{"formula": "IrPd3B2", "sg": "Pm", "xc": "r2SCAN", "absorption cross section per unit volume of a small sphere in water from 400 to 700 nm [μm²/μm³]": 18, "absorption cross section per unit volume of a small sphere in water from 700 to 1350 nm [μm²/μm³]": 6.2}
{"formula": "Ca2NiPd2", "sg": "Immm", "xc": "r2SCAN", "absorption cross section per unit volume of a small sphere in water from 400 to 700 nm [μm²/μm³]": 20, "absorption cross section per unit volume of a small sphere in water from 700 to 1350 nm [μm²/μm³]": 6.4}
{"formula": "tetragonal Cu4GeP3Sr2", "sg": "P-4m2, no. 115", "xc": "r2SCAN", "absorption cross section per unit volume of a small sphere in water from 400 to 700 nm [μm²/μm³]": 17, "absorption cross section per unit volume of a small sphere in water from 700 to 1350 nm [μm²/μm³]": 8.7}
{"formula": "rhombohedral In3Pd3Zn", "sg": "R-3m, no. 166", "xc": "r2SCAN", "absorption cross section per unit volume of a small sphere in water from 400 to 700 nm [μm²/μm³]": 31, "absorption cross section per unit volume of a small sphere in water from 700 to 1350 nm [μm²/μm³]": 2.4}
{"formula": "tetragonal Ca5CuGa4", "sg": "P4/mmm, no. 123", "xc": "r2SCAN", "absorption cross section per unit volume of a small sphere in water from 400 to 700 nm [μm²/μm³]": 29, "absorption cross section per unit volume of a small sphere in water from 700 to 1350 nm [μm²/μm³]": 5.0}
{"formula": "cubic LiPt2", "sg": "Fd-3m, no. 227", "xc": "r2SCAN", "absorption cross section per unit volume of a small sphere in water from 400 to 700 nm [μm²/μm³]": 14, "absorption cross section per unit volume of a small sphere in water from 700 to 1350 nm [μm²/μm³]": 3.3}
{"formula": "tetragonal Pd4SiZn3", "sg": "I4/mmm, no. 139", "xc": "r2SCAN", "absorption cross section per unit volume of a small sphere in water from 400 to 700 nm [μm²/μm³]": 32, "absorption cross section per unit volume of a small sphere in water from 700 to 1350 nm [μm²/μm³]": 2.9}
{"formula": "YZrCu", "sg": "C2/m", "xc": "r2SCAN", "absorption cross section per unit volume of a small sphere in water from 400 to 700 nm [μm²/μm³]": 18, "absorption cross section per unit volume of a small sphere in water from 700 to 1350 nm [μm²/μm³]": 4.0}